compound & functional & remark & result \\
\hline
V_S–V_S (adjacent, opposite faces) in free-standing 1T-HfS2 monolayer & dielectric-dependent range-separated hybrid r2SCAN & a further charge may be stable & stable defect charge q (E_F = midgap) 2 e; q_max (stable charge states) 2 e; most negative stable charge state 0.00 e \\
Pt_ad on free-standing ML phosphorene & rev-vdW-DF2 & - & stable defect charge q (E_F = midgap) 0.00 e \\
Ta_W point defect in suspended monolayer 2H-WTe2 & HSE06 & - & stable defect charge q (E_F = midgap) -1 e; q_max (stable charge states) 0.00 e; most negative stable charge state -1 e \\
Sb-for-B substitution in a suspended h-BN monolayer & r2SCAN+rVV10 & - & stable defect charge q (E_F = midgap) 0.00 e \\
Ga_In point defect in suspended monolayer InSe & dielectric-dependent range-separated hybrid r2SCAN & - & stable defect charge q (E_F = midgap) 0.00 e; exclusively stable charge state 0.00 e \\
in-layer tungsten interstitial in freestanding single-layer 2H-WSe2 biaxially compressed by 2% & r2SCAN+rVV10 & - & stable defect charge q (E_F = midgap) 0.00 e \\
adatom of H on free-standing monolayer MoS2 (2H) under 2% biaxial tension & dielectric-dependent range-separated hybrid r2SCAN & a charge is only barely stable & stable defect charge q (E_F = midgap) 1 e; q_max (stable charge states) 1 e; most negative stable charge state -1 e \\
Se_ads on free-standing monolayer puckered GeSe & r2SCAN+rVV10 & - & stable defect charge q (E_F = midgap) 0.00 e \\
tin ad-atom on a single freestanding sheet of 2H-phase MoTe2 & r2SCAN+rVV10 & - & stable defect charge q (E_F = midgap) 0.00 e \\
single tin atom adsorbed on a suspended GaS monolayer & HSE06 & - & stable defect charge q (E_F = midgap) 1 e; q_max (stable charge states) 2 e; most negative stable charge state -1 e \\
a vacancy on an outer site of S in free-standing monolayer TiS3 & rev-vdW-DF2 & - & stable defect charge q (E_F = midgap) 0.00 e \\
P_Se in a penta-PdSe2 single layer without substrate & HSE06 & - & stable defect charge q (E_F = midgap) 0.00 e; q_max (stable charge states) 1 e; most negative stable charge state -1 e \\
S on W's site in free-standing monolayer 2H-WS2 & HSE06 & - & stable defect charge q (E_F = midgap) 0.00 e; q_max (stable charge states) 1 e; most negative stable charge state -1 e \\
Ta on W's site in free-standing monolayer WSSe (Janus 2H) & HSE06 & - & stable defect charge q (E_F = midgap) -1 e; q_max (stable charge states) 0.00 e; most negative stable charge state -1 e \\
an adatom of Y on free-standing monolayer 2H-MoSe2 & dielectric-dependent range-separated hybrid r2SCAN & a further charge may be stable & stable defect charge q (E_F = midgap) 1 e; q_max (stable charge states) 2 e; most negative stable charge state 0.00 e \\
F on Se's site in free-standing monolayer 1T-SnSe2 & HSE06 & - & stable defect charge q (E_F = midgap) 1 e; q_max (stable charge states) 1 e; most negative stable charge state 0.00 e \\